Calculated properties

a-InGaZnO (In:Ga:Zn = 1:1:4), O atom (neighbours Zn at 1.83 Å (which has 3 O), Zn at 1.92 Å (4 O), In at 2.12 Å (6 O), Zn at 2.50 Å (5 O); 3.26 Å from the defect) at an O vacancy holding one H (charge +1; as H on metal; the missing O was bonded to 1 In and 2 Zn; nearest metals Zn at 1.8 Å, In at 2.0 Å, Zn at 3.0 Å, Zn at 3.1 Å and Ga at 3.1 Å) / LAK on r2SCAN geometries (remark: such values missed their lab check; a learned potential made the glass) / quadrupole coupling C_Q of ¹⁷O: 3.53 MHz / field-gradient asymmetry η: 0.21
low-density amorphous InGaZnO4 (4.75 g/cm³), O atom (bonded to 2 In and 1 Zn; 3.49 Å from the defect) at an O vacancy holding two H (charge +2; as one H on metal and a hydroxyl; the missing O was bonded to 2 In and 1 Ga; nearest metals Ga at 1.7 Å, In at 2.0 Å, In at 2.3 Å, In at 3.6 Å and Zn at 4.6 Å) / HSE06 on r2SCAN geometries (remark: such values missed their lab check; a learned potential made the glass) / quadrupole coupling C_Q of ¹⁷O: 4.95 MHz
a-InGaZnO (In:Ga:Zn = 1:3:2), O atom (bonded to 2 In, 1 Ga and 1 Zn; to 1 In, 1 Ga and 1 Zn without the defect; 2.50 Å from the defect) at interstitial H (charge -1; as a hydroxyl; nearest metals Ga at 2.4 Å, Zn at 2.6 Å, In at 2.9 Å, Zn at 3.0 Å and Zn at 3.0 Å) / LAK on r2SCAN geometries (remark: such values missed their lab check; a learned potential made the glass; metals trap two of the electrons, and in HSE06 such forms are almost never as stable as charge +1; includes a lasting rearrangement of the glass) / quadrupole coupling C_Q of ¹⁷O: 2.23 MHz
a-InGaZnO (In:Ga:Zn = 2:1:1), O atom (bonded to 2 In and 1 Zn; to 3 In and 1 Zn without the defect; 2.98 Å from the defect) at interstitial H (charge +1; as a hydroxyl; nearest metals Ga at 2.5 Å, In at 2.6 Å, In at 2.6 Å, Zn at 2.8 Å and In at 2.9 Å) / HSE06 on r2SCAN geometries (remark: such values missed their lab check; a learned potential made the glass; the sign means little, as η is near 1) / quadrupole coupling C_Q of ¹⁷O: -2.79 MHz
amorphous InGaO_x (In/Ga = 3/1), O atom (bonded to 3 In and 1 Ga at 1.86 to 2.55 Å), defect-free, melt-quenched sample 1 / HSE06 on r2SCAN geometries (remark: such values missed their lab check; a learned potential made the glass) / quadrupole coupling C_Q of ¹⁷O: 3.60 MHz
a-InGaZnO (In:Ga:Zn = 2:2:1), O atom (bonded to 1 In and 2 Ga at 1.83 to 2.19 Å), defect-free, melt-quenched sample 6 / r2SCAN with semicore states (remark: such values missed their lab check; a learned potential made the glass; the sign means little, as η is near 1) / quadrupole coupling C_Q of ¹⁷O: -2.50 MHz
a-InGaZnO (In:Ga:Zn = 10:1:1), O atom (bonded to 4 In; 3.59 Å from the defect) at an O vacancy holding one H (charge -1; as H on metal; the missing O was bonded to 4 In; nearest metals In at 2.2 Å, In at 2.2 Å, In at 2.2 Å, In at 2.3 Å and In at 3.6 Å) / HSE06 on r2SCAN geometries (remark: such values missed their lab check; a learned potential made the glass; it may ionize in a larger cell; metals trap two of the electrons, and in HSE06 such forms are almost never as stable as charge +1) / quadrupole coupling C_Q of ¹⁷O: -1.65 MHz
a-InGaZnO (In:Ga:Zn = 1:1:2), O atom (bonded to 1 In and 3 Zn; 3.37 Å from the defect) at interstitial H (charge +1; as a hydroxyl; nearest metals Ga at 2.5 Å, Zn at 2.6 Å, Zn at 2.6 Å, Ga at 2.7 Å and In at 2.7 Å) / LAK on r2SCAN geometries (remark: such values missed their lab check; a learned potential made the glass) / quadrupole coupling C_Q of ¹⁷O: 2.51 MHz
amorphous InZnO_x (In/Zn = 1/1), O atom (bonded to 3 In; to 3 In and 1 Zn without the defect; 2.42 Å from the defect) at an O vacancy (charge +2; the missing O was bonded to 4 In; nearest metals In at 2.1 Å, In at 2.3 Å, In at 2.3 Å, In at 2.6 Å and Zn at 3.0 Å) / HSE06 on r2SCAN geometries (remark: such values missed their lab check; a learned potential made the glass) / quadrupole coupling C_Q of ¹⁷O: 4.58 MHz
amorphous InZnO_x (In/Zn = 5/1), O atom (bonded to 3 In; 2.99 Å from the defect) at interstitial H (charge -1; as a hydroxyl; nearest metals In at 2.5 Å, In at 2.6 Å, In at 2.6 Å, In at 2.7 Å and In at 3.0 Å) / LAK on r2SCAN geometries (remark: such values missed their lab check; a learned potential made the glass; it may ionize in a larger cell; metals trap two of the electrons, and in HSE06 such forms are almost never as stable as charge +1; includes a lasting rearrangement of the glass) / quadrupole coupling C_Q of ¹⁷O: -3.36 MHz
amorphous InGaO_x (In/Ga = 1/1), O atom (bonded to 2 In and 2 Ga; to 1 In and 2 Ga without the defect; 2.62 Å from the defect) at interstitial H (charge -1; as a hydroxyl; nearest metals In at 2.4 Å, Ga at 2.5 Å, In at 2.5 Å, In at 2.7 Å and Ga at 3.0 Å) / DFT (r2SCAN) (remark: such values missed their lab check; a learned potential made the glass; metals trap two of the electrons, and in HSE06 such forms are almost never as stable as charge +1; includes a lasting rearrangement of the glass) / quadrupole coupling C_Q of ¹⁷O: 3.93 MHz / field-gradient asymmetry η: 0.89
a-InGaZnO (In:Ga:Zn = 2:1:2), O atom (bonded to 2 Ga and 1 Zn; to 1 In and 2 Ga without the defect; 3.17 Å from the defect) at an O vacancy holding two H (charge 0; as two H on metals; the missing O was bonded to 2 In and 2 Zn; nearest metals In at 2.2 Å, In at 2.2 Å, Zn at 2.6 Å, Zn at 3.1 Å and In at 3.7 Å) / LAK on r2SCAN geometries (remark: such values missed their lab check; a learned potential made the glass) / quadrupole coupling C_Q of ¹⁷O: 4.04 MHz